Computed values

Compound, System, Method, Remark, Result
α-cristobalite SiO2(101) with 4.9 F per nm², surface Si atom (bonded to 4 O; 2.4 Å below the surface's top heavy atom; one of 4 alike), HSE06 ΔSCF on r²SCAN+rVV10 geometries, "its lab check passed, but had no case like this", "Si 2p3/2 binding energy (referenced to the vacuum level, calibrated to one measured line) 109.87 eV; ΔEB(Si 2p3/2) relative to the substrate line 0.03 eV"
bare Si(100) p(2×2) surface with tilted dimers, "surface Si atom (bonded to 3 Si, and to Cl of the adsorbate; 0.3 Å below the adsorbate-free surface's top heavy atom; one of 2 alike) beside reacted NbCl5 (split into Cl2Nb (on Si) and 3 × Cl (on Si)), coverage 0.85 per nm²", HSE06 ΔSCF on r²SCAN+rVV10 geometries, "its lab check passed, but had no case like this; other products may be lower", "Si 2p3/2 core-level binding energy (CLBE, from the surface's pre-adsorption vacuum level, aligned to one measured peak) 105.11 eV; ΔEB(Si 2p3/2) relative to the substrate line 0.82 eV"
pristine NiSi(010) in the Pnma setting with b as the smallest lattice parameter, "surface Si atom (bonded to 4 Ni and Si, and to C of the adsorbate; level with the adsorbate-free surface's top heavy atom) beside reacted MgCp2 (split into C5H5Mg (on Ni) and C5H5 (on Ni and Si)), coverage 0.89 per nm²", PBEsol ΔSCF on r²SCAN+rVV10 geometries, "its lab check passed, but had no case like this; the thin slab distorts; the surface is metastable, as it has a lower form; other products may be lower", "Si 2p3/2 binding energy (referenced to the Fermi level, calibrated to one measured line) 99.74 eV; ΔEB(Si 2p3/2) relative to the substrate line -0.02 eV"
adsorbate-free CoSi2(111) cut to expose an intact Si-Co-Si sandwich layer, "surface Si atom (bonded to 4 Co and 2 Si, and to C of the adsorbate; 1.0 Å below the adsorbate-free surface's top heavy atom) beside reacted CF (split into C (on Si) and F (on Si)), coverage 0.91 per nm²", RPBE ΔSCF on r²SCAN+rVV10 geometries, "its lab check passed, but had no case like this; other products may be lower", "Si 2p3/2 binding energy (referenced to the Fermi level, calibrated to one measured line) 99.77 eV; ΔEB(Si 2p3/2) relative to the substrate line 0.27 eV"
bare bixbyite In2O3(111), "Si atom (in C3H9Si; bonded to 3 C, and to O of the surface) of reacted SiMe3Cl (split into C3H9Si (on O) and Cl (on In)), coverage 0.56 per nm²", r²SCAN ΔSCF on r²SCAN+rVV10 geometries, "its lab check passed, but had no case like this; other products may be lower", "Si 2p3/2 core-level binding energy (CLBE, from the surface's pre-adsorption vacuum level, aligned to one measured peak) 105.49 eV"
amorphous Si3N4 surface with 4.3 NH2 and 4.3 NH groups per nm², "surface Si atom (bonded to 3 N, and to F of the adsorbate; 1.8 Å below the adsorbate-free surface's top heavy atom; Si-N 1.68 to 1.72 Å, Si-adsorbate F 1.61 Å) beside reacted F2 (split into 2 × F (on Si)), coverage 0.86 per nm²", r²SCAN ΔSCF on r²SCAN+rVV10 geometries, "its lab check passed, but had no case like this; one small patch, and a learned potential made the glass; the surface is metastable, as it has a lower form; other products may be lower", "Si 2p3/2 core-level binding energy (CLBE, from the surface's pre-adsorption vacuum level, aligned to one measured peak) 105.49 eV; ΔEB(Si 2p3/2) relative to the substrate line 0.26 eV; initial-state component of the Si 2p3/2 binding energy shift with respect to the substrate line -0.12 eV; relaxation contribution to the Si 2p3/2 chemical shift with respect to the substrate peak 0.38 eV"
bare Cu(111) slab, "Si atom (in Cl3Si; bonded to 3 Cl, and to Cu of the surface) of reacted SiCl4 (split into Cl3Si (on Cu) and Cl (on Cu)), coverage 1.14 per nm²", r²SCAN ΔSCF on r²SCAN+rVV10 geometries, "its lab check passed, but had no case like this; other products may be lower", "Si 2p3/2 binding energy (referenced to the Fermi level, calibrated to one measured line) 101.47 eV"